Computed values

ZnCd3SSeTe2 (Cm) by r²SCAN => ΔH_f -0.66 eV per atom
GaTa2C MAX phase (#194), -2.4% biaxial strain in the (0001) plane by AM05 => V/N 13.6 Å³ per atom
B1 lead(II) sulfide, +3% uniaxial strain along [110] by LDA => strain energy 4.534 meV per atom, axial stress under uniaxial loading (tensile positive) 1.972 GPa
InAl3P3As (Pm) by GW (G0W0@HSE06) => calculated energy gap 2.40 eV
CuZnSr3O5 (#44) by MACE-MPA-0 (machine-learned potential) => Voigt–Reuss–Hill shear modulus 53.69 GPa, Hill-averaged Young's modulus 136.4 GPa, max. Γ phonon freq. (computed cell) 516.5 1/cm, Poisson's ratio (Voigt–Reuss–Hill average) 0.270, speed of sound (longitudinal, polycrystalline) 5.643 km/s, transverse wave speed c_T in a polycrystalline solid 3.167 km/s
Al4RuSc5 (#123) by r²SCAN => unit cell dimension a 3.328 Å, c-axis length 16.78 Å, mass density 3.876 g/cm³, mean distance to the closest neighbouring atom 2.877 Å
ZnGeO3 (zinc metagermanate) (#167) by LDA => ΔH_f -1.78 eV per atom
BaSr3Sb2O (I4mm) by SevenNet-0 (machine-learned potential) => ΔH_f -1.61 eV per atom
Au2Ta (#139) by r²SCAN+rVV10 => ΔH_f 0.03 eV per atom
Au2Pt (#139) by HSE06 => calculated energy gap 0.00 eV
RuMnHf2 (#225) by r²SCAN => ΔH_f -0.39 eV per atom
RhInNa2Cl6 (#146) by r²SCAN+D3(BJ) => maximum atom-resolved spin moment 1.674 μB
Al4NP2As (#38) by PET-OMAD-S (machine-learned potential) (remark: without LO-TO splitting) => maximum zone-center phonon frequency (no LO-TO splitting) 549 1/cm
AgSr2 (#58), at 4 GPa by r²SCAN+SOC => calculated energy gap 0.00 eV
CdHe2TiF6 (Fm-3m) by r²SCAN => lowest q = 0 optical phonon frequency ν_opt (minus sign if imaginary) 39.68 1/cm, average high-frequency dielectric constant 2.285, mean long-wavelength refractive index 1.512, birefringence Δn (n_e − n_o) 0.000
Sc2Sr3O5Te (#123) by GW (G0W0@HSE06) => calculated energy gap 4.02 eV
CaF2-type cobalt disilicide, +2% biaxial strain in the (110) plane by r²SCAN+rVV10 => near-Fermi-level density of states (DOS, window half-width ≈ 0.2 eV) 0.335 states/eV per atom, mean Fermi speed 7.551 10⁵ m/s, intraband plasma frequency ω_p (isotropic average) 6.449 eV, direction-averaged ρλ 9.458 10⁻¹⁶ Ω m², strain energy 9.787 meV per atom, average in-plane stress (tensile positive) 5.766 GPa [experimental value: unstrained CoSi2 (Fm-3m): plasma energy 5.8 eV (optical)]
Al3MoSc2 (#166) by PBEsol => ΔH_f -0.41 eV per atom
As2S2Se (R-3m) by rev-vdW-DF2 (remark: doubtful) => orientationally averaged effective hole mass (harmonic average) 0.436 m_e
Pb3Ge3S2Se2Te2 (#8) by PBEsol (remark: doubtful) => average high-frequency dielectric constant 24.25, mean long-wavelength refractive index 4.924
Pb6SSe3Te2 (#25) by MS2 (remark: doubtful: it includes the strain energy of another functional's geometry) => ΔH_f -0.45 eV per atom
HgZn5S4Te2 (R3) by HISS => V/N 23.3 Å³ per atom
Al3Ag2Sr (#191) by r²SCAN+SOC => near-Fermi-level density of states (DOS, window half-width ≈ 0.4 eV) 0.269 states/eV per atom
Al2InSe3 (#12) by HSE06+D3(BJ) => calculated energy gap 2.02 eV
AlGaInAs3 (#156) by PET-OMat-S (machine-learned potential) => V/N 25.6 Å³ per atom
PdF3 (R-3c), +5.4% shear strain between [1-100] and [11-20] by TASK => near-Fermi-level density of states (DOS, window half-width ≈ 0.2 eV) 0.561 states/eV per atom
Al4AuSi (#123) by PET-OMat-S (machine-learned potential) => ΔH_f -0.17 eV per atom
YCaNO (#123) by LDA => V/N 13.7 Å³ per atom
Lu5YO9 (P31m), on the lattice of La5YO9 by WC => calculated energy gap 2.91 eV
PbCs2Br4 (#12), -1% biaxial strain in the (010) plane by r²SCAN => maximum distance from Pb to its first-shell neighbors 3.073 Å, perpendicular strain ε_⊥ along the (010) normal 0.884 %
PbIn2Br2I2 (#12), +1.6% biaxial strain in the (100) plane by r²SCAN => strain energy 1.286 meV per atom, average in-plane stress (tensile positive) 0.330 GPa
SrCaIr2Fe2Ge4 (C222) by r²SCAN (remark: without LO-TO splitting) => maximum zone-center phonon frequency (no LO-TO splitting) 249 1/cm